bond scission in SiFI₃* yielding SiI₃* + F* on hexagonal MoSi₂(101̄1) terminated by Si atoms by rev-vdW-DF2 (remark: not checked against measurements; the surface itself rearranges; an adsorbate has partly split) => ΔE_rxn (species adsorbed separately) -0.98 eV
IrF* + H* → Ir* + HF* on Ir(100) by rev-vdW-DF2 (remark: this method puts whole depositions too far uphill) => ΔE_rxn (species adsorbed separately) 1.49 eV
the reaction SiH3CH3* → CH3* + SiH3* on Si-terminated Mo3Si(110) precovered with 7.4 CH3 per nm², 1.35 nm² cell by RPBE//rev-vdW-DF2 (remark: not checked against measurements; the layer rearranges into a higher form than its reference, and a lower one may exist; the layer rearranges into a lower form than its reference; the layer has a lower arrangement that the search missed) => ΔE_rxn (species adsorbed separately) 0.72 eV
loss of one N atom from adsorbed CH₂N to the Al/Ru-terminated RuAl(110) surface, leaving CH₂* and N* by r²SCAN+rVV10//rev-vdW-DF2 (remark: not checked against measurements; the slab's lower magnetic state isn't used) => ΔE_rxn (species adsorbed separately) -0.14 eV
otherwise bare β2(2×4)-reconstructed GaAs(001) surface, reaction SH* → S* + H* (decomposition of an adsorbed fragment; the group's H moves to a surface As atom that is three or more bonds from its site, and its S atom bonds to a surface Ga atom that is two bonds from its site) at a threefold atom at the trench's edge and the dimer atom that it bears (Ga-SH and As-H), 2.55 nm² surface cell by RPBE//r²SCAN+rVV10 (remark: not checked against measurements) => reaction energy (ΔE_rxn) 0.76 eV
CH₃C(O)₂CHC(CH₂)O* → CH₃C(O)₂CHC(CH)O* + H* on Rh(100) by rev-vdW-DF2 (remark: not checked against measurements) => ΔE_rxn (species adsorbed separately) 0.29 eV
Cu(111) clean surface, reaction AlMe2* → AlMe* + Me* (further dissociation; following AlMe3 → AlMe2* + Me*; the grafted Al is bonded to three Cu of the surface), 0.88 nm² surface cell by rev-vdW-DF2//r²SCAN+rVV10 (remark: not checked against measurements) => reaction energy (ΔE_rxn) 0.32 eV
ligand-loss step in which adsorbed Al(CH₃CH(CH₂)CH₃)(Cp) sheds its CH₃CH(CH₂)CH₃ ligand, which stays adsorbed, leaving Al(Cp)*, on the NiAl(100) surface terminated by Al by RPBE//rev-vdW-DF2 (remark: this method puts whole depositions too far uphill; an adsorbate's ring lies on the surface, and has nearly left its metal) => ΔE_rxn (species adsorbed separately) -0.19 eV
reaction [CH3][N]1[SiH2]2[N]([CH3])[C]12[CH3]* → [CH3][N]1[SiH]2[N]([CH3])[C]12[CH3]* + H* on Ni/Si-terminated NiSi(010) (axes b < a < c) by optB88-vdW//rev-vdW-DF2 (remark: not checked against measurements; a bond is so stretched that an adsorbate may be little more than its pieces; a pose with a barely broken bond is lower) => ΔE_rxn (species adsorbed separately) -0.47 eV
2×2 In adatom structure of clean InN(0001), reaction Zn(C2H5)2(g) → ZnC2H5* + C2H5* (dissociative adsorption; ZnC2H5 goes to the In rest atom and C2H5 to the In adatom) at an adatom and the nearest rest atom (bare In and bare In), 1.30 nm² surface cell by rev-vdW-DF2//r²SCAN+rVV10 (remark: not checked against measurements; its electronic state is in doubt) => reaction energy relative to the separated reactants -1.35 eV
(0001) surface of β-Si₃N₄ covered with NH₂ (6.0 nm⁻²) and NH (6.0 nm⁻²), reaction N-H* + N-Ti(OiPr)3* → (N)2Ti(OiPr)2* + iPrOH (later ligand exchange; following N-H* + Ti(OiPr)4 → N-Ti(OiPr)3* + iPrOH; the grafted Ti is bonded to one NH of the surface), 1.50 nm² supercell by HSE06-D3(BJ)//r²SCAN+rVV10 (remark: not checked against measurements; may be largely strain) => reaction energy to the separated products 1.51 eV, reaction energy to the adsorbed products, before desorption 0.89 eV, volatile by-product desorption energy 0.62 eV
fluorinated α-Al₂O₃(0001) slab with a terminal F density of 5.1 nm⁻² and a bridging F density of 5.1 nm⁻², etch step *AlF2 + *O + HF(g) + H2O(g) → *AlF2-F + *O-H + H2O(g) (HF splitting its H-F bond over AlF2 and O, with H2O as the proton's relay), 1.37 nm² surface cell by r²SCAN+rVV10 (remark: not checked against measurements) => net energy change from separated reactants to separated products at the best site located -0.80 eV
the reaction AlH(dmap)* → Al(dmap)* + H* on Al/Cu-terminated θ-CuAl2(101), dmap: 1-dimethylamino-2-propoxide by r²SCAN+rVV10//rev-vdW-DF2 (remark: this method puts whole depositions too far uphill) => ΔE_rxn (species adsorbed separately) -0.22 eV
AlH(CH₃)₂* dissociation to Al(CH₃)₂* and H* on the Al/Co-terminated CoAl(110) surface at a preadsorbed CH₂CHCH₂ coverage of 3.3 nm⁻², surface cell area 0.91 nm² by optB88-vdW//rev-vdW-DF2 (remark: this method puts whole depositions too far uphill) => ΔE_rxn (species adsorbed separately) -0.24 eV
CH₂OH* dissociation into CH₂* + OH* on the silicon-terminated (210) surface of HfSi (b < c < a setting) by RPBE//rev-vdW-DF2 (remark: not checked against measurements) => ΔE_rxn (species adsorbed separately) -1.57 eV
otherwise H-terminated Si(001)-(2×1), reaction B(C2H5)2* → BH(C2H5)* + C2H4(g) (β-hydride elimination; the group's β H atom goes to the B atom that bore the alkyl) at the two atoms of one dimer (Si-B(C2H5)2 and Si-H), 2.36 nm² supercell by rev-vdW-DF2//r²SCAN+rVV10 (remark: not checked against measurements) => reaction energy to the separated products 1.59 eV